With DFT-r2SCAN, we obtain for Sr₄PtO₆ in No. 167 a bulk modulus K of 105 GPa.

Calculations on Y2Cu3Si in Pmm2 with DFT-r2SCAN yield a bulk modulus K of 91 GPa.